Computed values

r2SCAN molecular dynamics predicts that the recoil ejection of AlH from the surface of initially bare Al(111), then modified (added H: 10.9 per nm²) (kick along the outward normal to the group AlH as a whole, which has 3 Al-Al and 3 Al-H bonds to the surface and whose Al lies 1.58 Å below the highest atom, 0.83 nm² cell at 0 K, one trajectory after a recoil of 4.123 eV) (remark: the fragment may still share charge with the slab where its flight was stopped) has a rise in potential energy 9.92 fs into the simulation of 0.40 eV, a rise in potential energy 21.53 fs into the simulation of 1.33 eV, a rise in potential energy 36.63 fs into the simulation of 2.09 eV, a rise in potential energy 52.77 fs into the simulation of 2.59 eV, a rise in potential energy 69.83 fs into the simulation of 2.96 eV and a rise in potential energy 94.53 fs into the simulation of 3.01 eV.

r2SCAN molecular dynamics gives the recoil ejection of SiCl from the surface of dimerized Si(100) (2×1) carrying 0.8 Cl atoms/nm² on former OH sites of an adlayer of one OH and one H per dimer, with all OH lined up on one side of the row (1.18 nm² cell, 0 K, one simulation of a 10.16 eV kick along the outward normal to the whole SiCl unit, which is anchored by 3 Si-Si bonds and whose Si sits 2.10 Å below the top atom) a rise in potential energy 10.3 fs into the simulation of 1.09 eV, a rise in potential energy 19.3 fs into the simulation of 2.73 eV, a rise in potential energy 31.3 fs into the simulation of 4.60 eV, a rise in potential energy 46.3 fs into the simulation of 5.92 eV, a rise in potential energy 62.8 fs into the simulation of 6.68 eV and a rise in potential energy 85.3 fs into the simulation of 7.58 eV.

r2SCAN molecular dynamics predicts that the recoil ejection of Ga from the surface of β-phase Ga2O3(010), clean and reconstructed (kick 50° from the outward normal at a random open azimuth to the Ga atom with 4 Ga-O bonds to the surface, 0.29 Å below the highest atom, 1.37 nm² cell at 0 K, single trajectory after a 20.55 eV recoil) has a rise in potential energy 97.96 fs into the simulation of 9.47 eV, a rise in potential energy 117.53 fs into the simulation of 10.00 eV and a rise in potential energy 139.33 fs into the simulation of 10.54 eV.

r2SCAN molecular dynamics predicts that the recoil ejection of Hf from the surface of Cl-modified hydroxylated m-HfO2(-111) (2.3 terminal + 2.3 bridging OH/nm², 0.8 OH/nm² replaced by Cl) (out-of-plane outward kick to Hf, recoil energy 23.75 eV, surface bonds 6 Hf-O and 1 Hf-Cl, 1.91 Å below the highest atom, 1.31 nm² cell, T 0 K, one MD run) has a rise in potential energy 126.85 fs into the simulation of 13.83 eV, a rise in potential energy 176.4 fs into the simulation of 16.29 eV and a rise in potential energy 207.65 fs into the simulation of 14.41 eV.

r2SCAN molecular dynamics gives one impact of a neutral 75 eV Ar atom on clean (111) surface of copper (perpendicular incidence, nominal impact point 0.1 Å from the midpoint of the top layer's widest interatomic gap, incidence axis 1.36 and 1.47 Å from Cu atoms in that layer, Ts = 0 K, depth zero at the host's topmost atom and increasing into the bulk) (remark: one trajectory, not a mean) a rise in potential energy 0.7 fs into the simulation of -0.03 eV, a rise in potential energy 4.1 fs into the simulation of 0.01 eV, a rise in potential energy 7.5 fs into the simulation of 0.38 eV, a rise in potential energy 11 fs into the simulation of 1.95 eV, a rise in potential energy 14.5 fs into the simulation of 7.77 eV and a rise in potential energy 18.2 fs into the simulation of 22.54 eV.

r2SCAN molecular dynamics predicts that the recoil ejection of MgCl from the surface of MgO(100) with each replaced O exchanged for 2 Cl, 5.7 per nm², starting from the bare surface (outward normal recoil on the MgCl moiety as a whole, bridging ligands shared with neighbours included, surface coordination 5 Mg-Cl/1 Cl-Mg, Mg 1.42 Å down from the highest atom, 1.41 nm² surface cell, 0 K, 7.92 eV, one trajectory) has a rise in potential energy 10.16 fs into the simulation of 0.35 eV, a rise in potential energy 21.25 fs into the simulation of 1.00 eV, a rise in potential energy 32.84 fs into the simulation of 1.70 eV, a rise in potential energy 43.04 fs into the simulation of 2.35 eV, a rise in potential energy 56.55 fs into the simulation of 3.09 eV and a rise in potential energy 70.92 fs into the simulation of 3.56 eV.

r2SCAN molecular dynamics gives one impact of a neutral 15 eV Ar atom on amorphous Al2O3 with no surface termination (normal incidence, aimed 0.1 Å from the highest Al atom, along a line passing 0.10 Å from Al 0.5 Å below the top and 1.69 Å from O at the top, slab at 0 K, depths measured down from the host's highest atom, negative above it) (remark: the total energy wasn't well conserved; one trajectory, not a mean; a learned potential made the glass) a rise in potential energy 69.5 fs into the simulation of 6.64 eV, a rise in potential energy 95.3 fs into the simulation of 7.66 eV, a rise in potential energy 121.6 fs into the simulation of 6.75 eV and a rise in potential energy 162.4 fs into the simulation of 6.98 eV.

r2SCAN molecular dynamics gives one impact of a neutral 25 eV Ar atom on monolayer WS2 (perpendicular impact aimed 1.08 Å off the topmost S and 1.12 Å off W 1.6 Å under the top, slab held at 0 K, depths counted downward from the highest host atom, negative above it) (remark: one trajectory, not a mean) a rise in potential energy 1.2 fs into the simulation of -0.02 eV, a rise in potential energy 7.1 fs into the simulation of 0.08 eV, a rise in potential energy 13 fs into the simulation of 0.93 eV, a rise in potential energy 19.2 fs into the simulation of 4.57 eV, a rise in potential energy 26.5 fs into the simulation of 10.82 eV and a rise in potential energy 39.2 fs into the simulation of 18.09 eV.

r2SCAN molecular dynamics predicts that one impact of a neutral 50 eV Ar atom on bare TiN(100) (incident at 75° from the normal, on a line that passes 1.63 Å from N at the top and 1.45 Å from Ti 0.2 Å below the top, slab at 0 K, depths below the host's highest atom, negative above it) (remark: one trajectory, not a mean) has a rise in potential energy 0.8 fs into the simulation of -0.02 eV, a rise in potential energy 5 fs into the simulation of -0.03 eV, a rise in potential energy 9.2 fs into the simulation of -0.04 eV, a rise in potential energy 13.4 fs into the simulation of -0.04 eV, a rise in potential energy 17.6 fs into the simulation of -0.03 eV and a rise in potential energy 21.8 fs into the simulation of -0.03 eV.

r2SCAN molecular dynamics predicts that the recoil ejection of Si from the surface of amorphous SiO2 with 4.1 Si-CH3 per nm² (kick along the outward normal to the Si atom, which has 4 Si-O bonds to the surface and lies 5.60 Å below the highest atom, 1.45 nm² cell at 0 K, one trajectory after a recoil of 28.22 eV) (remark: a learned potential made the glass) has a rise in potential energy 117.99 fs into the simulation of 23.65 eV and a rise in potential energy 135.99 fs into the simulation of 23.47 eV.

r2SCAN molecular dynamics predicts that one impact of a neutral 25 eV Ar atom on β-phase Si3N4(0001) with NH2 at 6.0 and NH at 6.0 per nm², following replacement of 4.0 NH2 per nm² with Cl (normal incidence (θ = 0°), target point 0.1 Å from the highest Si atom, passing 0.53 Å from H 0.8 Å above the top and 0.93 Å from N at top level, slab held at 0 K, depth below the uppermost host atom (negative values above it)) (remark: the total energy wasn't well conserved; one trajectory, not a mean) has a rise in potential energy 1.2 fs into the simulation of -0.01 eV, a rise in potential energy 7.1 fs into the simulation of 0.04 eV, a rise in potential energy 13 fs into the simulation of 0.78 eV, a rise in potential energy 18.9 fs into the simulation of 3.63 eV, a rise in potential energy 24.8 fs into the simulation of 6.33 eV and a rise in potential energy 26.3 fs into the simulation of 6.55 eV.

r2SCAN molecular dynamics predicts that the recoil ejection of H from the surface of AlN(10-10) with NH2 on all top-layer Al sites and H on all top-layer N sites, one per site (0.93 nm² slab at 0 K, outermost H with 1 bond to substrate N, launched at 5.518 eV along the outward normal, single run) has a rise in potential energy 1.77 fs into the simulation of 1.93 eV, a rise in potential energy 4.25 fs into the simulation of 4.00 eV, a rise in potential energy 9.01 fs into the simulation of 4.79 eV, a rise in potential energy 15.47 fs into the simulation of 4.98 eV and a rise in potential energy 22.55 fs into the simulation of 5.05 eV.